DFT results

## VOCl in Pmmn, temp. 600 K
r²SCAN+U+rVV10 results
phonon frequency below which 50% of the heat is carried for a grain size of 100 nm: 134 1/cm
phonon frequency below which 90% of the heat is carried for a grain size of 100 nm: 444 1/cm

## BaSr2Mn2Si4O14 in C2, temp. 300 K
r²SCAN+U results
phonon frequency below which 50% of the heat is carried for a grain size of 100 nm: 65 1/cm
phonon frequency below which 90% of the heat is carried for a grain size of 100 nm: 256 1/cm

## CN in Pnnm, temp. 300 K
r2SCAN results
phonon frequency below which 50% of the heat is carried for a grain size of 100 nm: 427 1/cm
phonon frequency below which 90% of the heat is carried for a grain size of 100 nm: 739 1/cm

## Mg2HfO4 in C2/m, at 600 K
r2SCAN results
phonon frequency below which 50% of the heat is carried for a grain size of 100 nm: 86 1/cm
phonon frequency below which 90% of the heat is carried for a grain size of 100 nm: 401 1/cm

## Li3PS4 in Pmn2_1, temp. 600 K
r2SCAN results
phonon frequency below which 50% of the heat is carried for a grain size of 100 nm: 55 1/cm
phonon frequency below which 90% of the heat is carried for a grain size of 100 nm: 140 1/cm

## double perovskite Ba2NiWO6, temp. 300 K
r²SCAN+U results
phonon frequency below which 50% of the heat is carried for a grain size of 100 nm: 87 1/cm
phonon frequency below which 90% of the heat is carried for a grain size of 100 nm: 370 1/cm

## La2OSe2 in P2_1/c, temp. 300 K
r2SCAN results
phonon frequency below which 50% of the heat is carried for a grain size of 100 nm: 47 1/cm
phonon frequency below which 90% of the heat is carried for a grain size of 100 nm: 130 1/cm

## GaTiSbO6 in P4_2nm, temp. 600 K
r2SCAN results
phonon frequency below which 50% of the heat is carried for a grain size of 100 nm: 106 1/cm
phonon frequency below which 90% of the heat is carried for a grain size of 100 nm: 288 1/cm

## CrPSe4 in C2/m, temp. 600 K
r²SCAN+rVV10 results
phonon frequency below which 50% of the heat is carried for a grain size of 100 nm: 40 1/cm
phonon frequency below which 90% of the heat is carried for a grain size of 100 nm: 112 1/cm

## barium bismuth ruthenium oxide BaBiRuO6 in P312, temp. 300 K
r2SCAN results
phonon frequency below which 50% of the heat is carried for a grain size of 100 nm: 56 1/cm
phonon frequency below which 90% of the heat is carried for a grain size of 100 nm: 179 1/cm

## Ba3Hf2O5S2 in I4/mmm, at 600 K
r2SCAN results
phonon frequency below which 50% of the heat is carried for a grain size of 100 nm: 85 1/cm
phonon frequency below which 90% of the heat is carried for a grain size of 100 nm: 288 1/cm

## NaHoP2O7 in P2_1/c, temp. 300 K
r2SCAN results
phonon frequency below which 50% of the heat is carried for a grain size of 100 nm: 49 1/cm
phonon frequency below which 90% of the heat is carried for a grain size of 100 nm: 260 1/cm